Computed values

crystal, system, method, remark, Zn 1s XPS binding energy shift (initial-state approximation) referenced to the mean of all Zn sites in the defect-free film [eV], "Zn 1s binding energy shift in the initial-state approximation, relative to the same atom without the defect [eV]"
amorphous In-Ga-Zn oxide (In:Ga:Zn = 2:1:2), "Zn atom (bonded to 4 O; 3.62 Å from the defect) at an O vacancy holding one H (charge -1; as H on metal; the missing O was bonded to 2 In and 2 Zn; nearest metals Zn at 2.0 Å, In at 2.1 Å, In at 2.3 Å, Zn at 2.4 Å and Ga at 2.7 Å)", r2SCAN meta-GGA, "not checked against measurements; a learned potential made the glass; it may ionize in a larger cell; metals trap two of the electrons, and in HSE06 such forms are almost never as stable as charge +1; without the cell's charged background, about 0.2 eV higher per unit of positive charge; with the core hole its sign may differ", 0.26, -0.08
amorphous InGaZnO4 of low density (5.24 g/cm³), "Zn atom (bonded to 4 O; to 5 O without the defect; 2.60 Å from the defect) at interstitial H (charge -1; as a hydroxyl; nearest metals In at 2.6 Å, Zn at 2.6 Å, Ga at 3.0 Å, Ga at 3.0 Å and Ga at 3.1 Å)", r2SCAN meta-GGA, "not checked against measurements; a learned potential made the glass; metals trap two of the electrons, and in HSE06 such forms are almost never as stable as charge +1; without the cell's charged background, about 0.2 eV higher per unit of positive charge; with the core hole its sign may differ", -0.16, 0.29
amorphous oxide with a metal composition of In:Ga:Zn = 1:1:4, "Zn atom (bonded to 4 O; 3.61 Å from the defect) at an O vacancy (charge 0; the missing O was bonded to 1 In, 1 Ga and 2 Zn; nearest metals Ga at 1.6 Å, Zn at 1.7 Å, In at 2.4 Å, Zn at 2.6 Å and Zn at 3.3 Å)", r2SCAN meta-GGA, not checked against measurements; a learned potential made the glass; with the core hole its sign may differ, -0.26, -0.15
amorphous oxide with a metal composition of In:Ga:Zn = 1:3:6, "Zn atom (bonded to 4 O; 3.84 Å from the defect) (the higher in shift of 2 such) at an O vacancy holding one H (charge -1; as H on metal; the missing O was bonded to 2 Ga and 1 Zn; nearest metals Ga at 1.8 Å, Zn at 2.0 Å, Ga at 2.4 Å, Zn at 2.5 Å and Zn at 3.1 Å)", r2SCAN meta-GGA, "not checked against measurements; a learned potential made the glass; it may ionize in a larger cell; metals trap two of the electrons, and in HSE06 such forms are almost never as stable as charge +1; without the cell's charged background, about 0.2 eV higher per unit of positive charge; with the core hole its sign may differ", 0.32, -0.01
amorphous oxide with a metal composition of In:Ga:Zn = 4:2:3, "Zn atom (bonded to 4 O; 3.30 Å from the defect) at an O vacancy holding one H (charge -1; as H on metal; the missing O was bonded to 3 In; nearest metals In at 1.4 Å, In at 2.1 Å, In at 2.3 Å, Zn at 2.9 Å and Zn at 3.3 Å)", r2SCAN meta-GGA, "not checked against measurements; a learned potential made the glass; it may ionize in a larger cell; metals trap two of the electrons, and in HSE06 such forms are almost never as stable as charge +1; without the cell's charged background, about 0.2 eV higher per unit of positive charge; with the core hole its sign may differ", 0.25, -0.02
amorphous Ga-Zn-O with Ga:Zn = 1:1, "Zn atom (bonded to 4 O; 2.84 Å from the defect) at an O vacancy (charge +2; the missing O was bonded to 2 Ga and 2 Zn; nearest metals Ga at 1.8 Å, Ga at 2.4 Å, Zn at 2.5 Å, Zn at 2.8 Å and Zn at 2.8 Å)", r2SCAN meta-GGA, "not checked against measurements; a learned potential made the glass; includes a lasting rearrangement of the glass; without the cell's charged background, about 0.2 eV higher per unit of positive charge; with the core hole its sign may differ", 0.07, -0.15
amorphous oxide with a metal composition of In:Ga:Zn = 3:1:2, "Zn atom (neighbours O at 1.93, 2.00 and 2.04 Å; H at 1.67 Å; nearest metal Zn at 2.66 Å; 1.67 Å from the defect) at an O vacancy holding one H (charge +1; as H on metal; the missing O was bonded to 2 In and 2 Zn; nearest metals Zn at 1.9 Å, In at 2.1 Å, In at 2.9 Å, Zn at 3.1 Å and Ga at 3.1 Å)", r2SCAN meta-GGA, "not checked against measurements; a learned potential made the glass; without the cell's charged background, about 0.2 eV higher per unit of positive charge; with the core hole its sign may differ", 0.54, 0.42
amorphous oxide with a metal composition of In:Ga:Zn = 2:1:1, "Zn atom (neighbours O at 1.91, 1.93 and 1.99 Å; H at 1.73 Å; nearest metal Zn at 2.94 Å; 1.73 Å from the defect) at an O vacancy holding one H (charge -1; as H on metal; the missing O was bonded to 3 In and 1 Zn; nearest metals Zn at 1.9 Å, In at 2.2 Å, In at 2.2 Å, In at 2.8 Å and Zn at 3.5 Å)", r2SCAN meta-GGA, "not checked against measurements; a learned potential made the glass; it may ionize in a larger cell; metals trap two of the electrons, and in HSE06 such forms are almost never as stable as charge +1; without the cell's charged background, about 0.2 eV higher per unit of positive charge; with the core hole its sign may differ", 0.65, 0.87
amorphous In-Zn oxide (In:Zn = 1:1), "Zn atom (bonded to 4 O; 3.64 Å from the defect) at an O vacancy (charge 0; the missing O was bonded to 2 In and 1 Zn; nearest metals Zn at 1.7 Å, In at 1.7 Å, In at 2.1 Å, In at 3.2 Å and In at 3.4 Å)", r2SCAN meta-GGA, not checked against measurements; a learned potential made the glass; with the core hole its sign may differ, 0.14, 0.19
amorphous Ga-Zn-O with Ga:Zn = 1:5, "Zn atom (bonded to 4 O; 3.81 Å from the defect) at interstitial H (charge -1; as a hydroxyl; nearest metals Zn at 2.5 Å, Zn at 2.6 Å, Zn at 2.7 Å, Zn at 3.0 Å and Zn at 3.0 Å)", r2SCAN meta-GGA, "not checked against measurements; a learned potential made the glass; it may ionize in a larger cell; metals trap two of the electrons, and in HSE06 such forms are almost never as stable as charge +1; without the cell's charged background, about 0.2 eV higher per unit of positive charge; with the core hole its sign may differ", -0.06, 0.23
amorphous In-Ga-Zn oxide (In:Ga:Zn = 2:3:1), "Zn atom (bonded to 4 O; 3.95 Å from the defect) at an O vacancy holding one H (charge +1; as H on metal; the missing O was bonded to 2 In and 1 Ga; nearest metals Ga at 1.7 Å, In at 2.1 Å, In at 3.3 Å, In at 3.5 Å and Ga at 3.6 Å)", r2SCAN meta-GGA, "not checked against measurements; a learned potential made the glass; without the cell's charged background, about 0.2 eV higher per unit of positive charge; with the core hole its sign may differ", 0.22, 0.01
amorphous In-Zn oxide (In:Zn = 2:1), "Zn atom (bonded to 4 O; 2.29 Å from the defect) at interstitial H (charge +1; as a hydroxyl; nearest metals Zn at 2.3 Å, In at 2.6 Å, In at 2.7 Å, In at 2.8 Å and In at 2.8 Å)", r2SCAN meta-GGA, "not checked against measurements; a learned potential made the glass; without the cell's charged background, about 0.2 eV higher per unit of positive charge; with the core hole its sign may differ", 0.23, 0.13
amorphous In-Ga-Zn oxide (In:Ga:Zn = 5:1:3), "Zn atom (bonded to 4 O; 3.73 Å from the defect) at interstitial H (charge -1; as H on metal; nearest metals In at 1.8 Å, In at 2.3 Å, In at 2.4 Å, Zn at 2.7 Å and In at 3.4 Å)", r2SCAN meta-GGA, "not checked against measurements; a learned potential made the glass; usually not the lowest form at this charge; includes a lasting rearrangement of the glass; without the cell's charged background, about 0.2 eV higher per unit of positive charge; with the core hole its sign may differ", -0.22, -0.09
amorphous oxide with a metal composition of In:Ga:Zn = 2:1:3, "Zn atom (bonded to 4 O; 3.50 Å from the defect) (the higher in shift of 2 such) at interstitial H (charge -1; as H on metal; nearest metals In at 1.8 Å, In at 2.5 Å, In at 2.9 Å, In at 3.2 Å and Zn at 3.3 Å)", r2SCAN meta-GGA, "not checked against measurements; a learned potential made the glass; usually not the lowest form at this charge; without the cell's charged background, about 0.2 eV higher per unit of positive charge; with the core hole its sign may differ", 0.14, 0.01
amorphous oxide with a metal composition of In:Ga:Zn = 1:1:2, "Zn atom (bonded to 4 O; 3.56 Å from the defect) at interstitial H (charge -1; as H on metal; nearest metals Zn at 1.7 Å, In at 1.9 Å, Ga at 2.9 Å, Zn at 3.4 Å and Zn at 3.5 Å)", r2SCAN meta-GGA, "not checked against measurements; a learned potential made the glass; usually not the lowest form at this charge; without the cell's charged background, about 0.2 eV higher per unit of positive charge; with the core hole its sign may differ", 0.29, 0.10
amorphous In-Zn oxide (In:Zn = 5:1), "Zn atom (bonded to 5 O; 3.44 Å from the defect) at interstitial H (charge -1; as a hydroxyl; nearest metals Zn at 2.1 Å, In at 2.5 Å, In at 2.5 Å, In at 2.6 Å and In at 3.2 Å)", r2SCAN meta-GGA, "not checked against measurements; a learned potential made the glass; it may ionize in a larger cell; metals trap two of the electrons, and in HSE06 such forms are almost never as stable as charge +1; without the cell's charged background, about 0.2 eV higher per unit of positive charge; with the core hole its sign may differ", -0.01, 0.06